gas-phase ion-pair formation e⁻ + Nb(O)Et3 → Nb(O)Et2⁺ + C2H5⁻ + e⁻
functional: r²SCAN-D4//ωB97X-D3(BJ)
remark: not checked against measurements
thermochemical onset at 0 K: 9.30 eV

gas-phase ion-pair formation e⁻ + Si(OMe)3(Me-amd) → Si(OMe)3⁺ + Me-amd⁻ + e⁻, Me-amd: N,N'-dimethylacetamidinato
functional: r²SCAN-D4//ωB97X-D3(BJ)
remark: not checked against measurements
thermochemical onset at 0 K: 8.68 eV

the gas-phase ion-pair formation e⁻ + Ge(NMe2)4 → Ge(NMe2)3⁻ + NMe2⁺ (rearranged) + e⁻
functional: PBE0-D3(BJ)//ωB97X-D3(BJ)
remark: not checked against measurements
thermochemical onset at 0 K: 7.10 eV

the gas-phase dissociative electron attachment e⁻ + Zr(allyl)Cl3 → ZrCl3⁻ + allyl
functional: CCSD(T)//ωB97X-D3(BJ)
remark: not checked against measurements; a ground state's spin is unsure
thermochemical onset at 0 K: 1.33 eV

gas-phase dissociative ionization e⁻ + SeMe(OtBu) → SeMe + OtBu⁺ (rearranged) + 2 e⁻
functional: r²SCAN-D4//ωB97X-D3(BJ)
remark: not checked against measurements
thermochemical onset at 0 K: 8.07 eV

pyridine⁺/Fe(CO)3⁻ ion-pair formation from gas-phase Fe(CO)3(py) by electron impact, e⁻ + Fe(CO)3(py) → Fe(CO)3⁻ + pyridine⁺ + e⁻, py: pyridine
functional: B2GP-PLYP-D3(BJ)//ωB97X-D3(BJ)
remark: not checked against measurements; spin-contaminated; a ground state's spin is unsure
thermochemical onset at 0 K: 8.67 eV

gas-phase dissociative ionization e⁻ + BMe2(NEt2) → BMe(NEt2)⁺ + CH3 + 2 e⁻
functional: CCSD(T)//ωB97X-D3(BJ)
remark: not checked against measurements
thermochemical onset at 0 K: 9.80 eV

gas-phase dissociative electron attachment e⁻ + WCl5(OtBu) → WCl4(OtBu)⁻ + Cl
functional: ωB97M-V//ωB97X-D3(BJ)
remark: not checked against measurements; far from the other functionals
thermochemical onset at 0 K: -0.74 eV

gas-phase dissociative ionization e⁻ + WCl5(NMe3) → WCl5⁺ + NMe3 + 2 e⁻
functional: PBE0-D3(BJ)//ωB97X-D3(BJ)
remark: not checked against measurements
thermochemical onset at 0 K: 9.58 eV

gas-phase ion-pair formation e⁻ + CuCl(C2Me2) → CuCl⁻ + MeC≡CMe⁺ + e⁻, C2Me2: 2-butyne
functional: CCSD(T)//ωB97X-D3(BJ)
remark: not checked against measurements
thermochemical onset at 0 K: 10.14 eV

gas-phase DEA of the acetamidinate compound TiCl3(Me-amd) to TiCl3⁻ plus the neutral N,N'-dimethylacetamidinate radical, Me-amd: N,N'-dimethylacetamidinato
functional: r²SCAN-D4//ωB97X-D3(BJ)
remark: not checked against measurements
thermochemical onset at 0 K: 1.80 eV

gas-phase dissociative ionization e⁻ + PMe2(tBu) → PMe2⁺ + tBu + 2 e⁻
functional: CCSD(T)//ωB97X-D3(BJ)
remark: not checked against measurements
thermochemical onset at 0 K: 10.82 eV

the gas-phase ion-pair formation e⁻ + Mg(OiPr)2 → Mg(OiPr)⁻ + OiPr⁺ (rearranged) + e⁻
functional: ωB97M-V//ωB97X-D3(BJ)
remark: not checked against measurements
thermochemical onset at 0 K: 8.39 eV

the gas-phase dissociative electron attachment e⁻ + MnCp(CO)2(NH3) → Mn(CO)2(NH3) + Cp⁻
functional: ωB97M-V//ωB97X-D3(BJ)
remark: not checked against measurements; the double hybrid and the other functionals disagree; spin-contaminated
thermochemical onset at 0 K: 2.10 eV

the gas-phase ion-pair formation e⁻ + CoCp(NCMe) → CoCp⁻ + MeCN⁺ + e⁻, NCMe: acetonitrile
functional: B2GP-PLYP-D3(BJ)//ωB97X-D3(BJ)
remark: not checked against measurements; a ground state's spin is unsure; spin-contaminated; a structure keeps a stray imaginary mode
thermochemical onset at 0 K: 12.21 eV

gas-phase dissociative ionization e⁻ + AsMe2(SiMe3) → AsMe2⁺ + SiMe3 + 2 e⁻
functional: r²SCAN-D4//ωB97X-D3(BJ)
remark: not checked against measurements
thermochemical onset at 0 K: 10.60 eV

gas-phase dissociative electron attachment e⁻ + Ti(NMe2)3(OSiH3) → Ti(NMe2)3 + SiH3O⁻
functional: ωB97M-V//ωB97X-D3(BJ)
remark: not checked against measurements
thermochemical onset at 0 K: 2.07 eV

gas-phase dissociative ionization e⁻ + CoCp(NMe3) → CoCp + NMe3⁺ + 2 e⁻
functional: PBE0-D3(BJ)//ωB97X-D3(BJ)
remark: not checked against measurements
thermochemical onset at 0 K: 8.93 eV

the gas-phase dissociative electron attachment e⁻ + Sb(NCO)3 → Sb(NCO)2 + NCO⁻
functional: B2GP-PLYP-D3(BJ)//ωB97X-D3(BJ)
remark: not checked against measurements
thermochemical onset at 0 K: -0.09 eV

the gas-phase dissociative ionization e⁻ + SiF3(hmds) → SiF2(hmds)⁺ (rearranged) + F + 2 e⁻, hmds: bis(trimethylsilyl)amido
functional: r²SCAN-D4//ωB97X-D3(BJ)
remark: not checked against measurements
thermochemical onset at 0 K: 12.33 eV

the gas-phase ion-pair formation e⁻ + SbCl2(NHtBu) → SbCl2⁻ + NHtBu⁺ (rearranged) + e⁻
functional: r²SCAN-D4//ωB97X-D3(BJ)
remark: not checked against measurements; a ground state's spin is unsure
thermochemical onset at 0 K: 5.82 eV

gas-phase dissociative electron attachment e⁻ + Sc(OH)(OEt)2 → Sc(OEt)2 + OH⁻
functional: CCSD(T)//ωB97X-D3(BJ)
remark: not checked against measurements
thermochemical onset at 0 K: 3.71 eV

gas-phase dissociative electron attachment e⁻ + YCl2(OtBu) → YCl2⁻ + OtBu
functional: r²SCAN-D4//ωB97X-D3(BJ)
remark: not checked against measurements
thermochemical onset at 0 K: 3.80 eV

the gas-phase ion-pair formation e⁻ + ZrF4(NCMe) → ZrF4⁻ + MeCN⁺ + e⁻, NCMe: acetonitrile
functional: CCSD(T)//ωB97X-D3(BJ)
remark: not checked against measurements
thermochemical onset at 0 K: 12.36 eV

gas-phase ion-pair formation e⁻ + Hf(iPr)(NMe2)3 → Hf(iPr)(NMe2)2⁺ (rearranged) + NMe2⁻ + e⁻
functional: PBE0-D3(BJ)//ωB97X-D3(BJ)
remark: not checked against measurements
thermochemical onset at 0 K: 8.93 eV

gas-phase dissociative ionization e⁻ + YCl3(SMe2) → YCl3⁺ + Me2S + 2 e⁻
functional: CCSD(T)//ωB97X-D3(BJ)
remark: not checked against measurements
thermochemical onset at 0 K: 12.01 eV

gas-phase dissociative ionization e⁻ + Sc(NH2)(OiPr)2 → Sc(OiPr)2⁺ + NH2 + 2 e⁻
functional: r²SCAN-D4//ωB97X-D3(BJ)
remark: not checked against measurements
thermochemical onset at 0 K: 9.48 eV

gas-phase dissociative ionization e⁻ + AsH(NEt2)2 → As(NEt2)2 + H⁺ + 2 e⁻
functional: B2GP-PLYP-D3(BJ)//ωB97X-D3(BJ)
remark: not checked against measurements
thermochemical onset at 0 K: 16.32 eV

the gas-phase dissociative electron attachment e⁻ + BMe2(Me-amd) → BMe(Me-amd) + CH3⁻, Me-amd: N,N'-dimethylacetamidinato
functional: B2GP-PLYP-D3(BJ)//ωB97X-D3(BJ)
remark: not checked against measurements
thermochemical onset at 0 K: 3.42 eV

gas-phase dissociative ionization e⁻ + Mo(C4H6)(CO)2 → Mo(CO)2 + 1,3-C4H6⁺ + 2 e⁻, ligand: butadiene
functional: CCSD(T)//ωB97X-D3(BJ)
remark: not checked against measurements; a ground state's spin is unsure
thermochemical onset at 0 K: 12.17 eV

gas-phase ion-pair formation e⁻ + BMe3(SMe2) → BMe2(SMe2)⁺ + CH3⁻ + e⁻
functional: PBE0-D3(BJ)//ωB97X-D3(BJ)
remark: not checked against measurements
thermochemical onset at 0 K: 8.65 eV

gas-phase dissociative electron attachment e⁻ + RhCp(CO)(thf) → Rh(CO)(thf) + Cp⁻, thf: tetrahydrofuran
functional: PBE0-D3(BJ)//ωB97X-D3(BJ)
remark: not checked against measurements
thermochemical onset at 0 K: 1.09 eV